| Crystal | Symmetry | Case | Functional | Remark | Result | measured |
|---|---|---|---|---|---|---|
| AsFe2NSr | Cmcm, orthorhombic | nickel incorporated on the arsenic sublattice, 1 in 6 | DFT-r2SCAN | - | N(E) within ~0.4 eV of EF 0.558 states/eV per atom; spin polarisation near the Fermi level -24.27 %; total spin moment ms of the cell 39 μB; max. atomic spin moment ms 2.973 μB | - |
| AlC2Ta2Zr3 | P3m1, trigonal | - | HISS | - | N(E) within ~0.4 eV of EF 0.467 states/eV per atom | - |
| delafossite AgInO2 | - | - | AK13 | - | computed width of the largest electronic gap close to EF 1.256 eV; computed energy separation between the highest filled and lowest empty states 1.256 eV | band gap = 1.9 eV (α, delafossite) |
| CaCrO3 | Pnma, orthorhombic | - | DFT-PBEsol | not the ground state | total magnetic moment per atom 0.4 Bohr magnetons per atom | - |
| TaW | P4/nmm, tetragonal | - | DFT-PBEsol | - | N(E) within ~0.4 eV of EF 0.697 states/eV per atom | - |
| Fe3Pt2 | I4/mmm | (001) surface, 9.2 Å film | DFT-r2SCAN | - | average nearest-neighbor distance 2.657 Å; vertical distance between the film's topmost and bottommost nuclei 7.258 Å; minimum nearest-neighbour distance 2.649 Å | - |
| In3Ir(100) surface | Pnma, orthorhombic | 11.2 Å film | HSEsol | doubtful: it includes the strain energy of another functional's geometry | surface energy γ 1.3 J m⁻² | - |
| C54 Si2Ti | Fddd, orthorhombic | cadmium incorporated on the silicon sublattice, 25% Cd | M11-L | - | N(E) within ~0.4 eV of EF 0.742 states/eV per atom | - |